DFT results

Formula & Case & Functional & Remark & d_min(N_ads-H_surf) [Å] \\
\hline
Zr(NMe2)4 adsorbed on Ru(0001), with a full layer of H in fcc hollows & molecular adsorption, coverage 0.99 nm⁻² & rev-vdW-DF2 & partly dissociated, with a bond stretched by over 18%; a bond of the surface opens & 1.04 \\